Simulation summary

CaMgS2 [Cmcm]; DFT (r2SCAN); relative energy vs. the R-3m polymorph: 67.83 meV atom⁻¹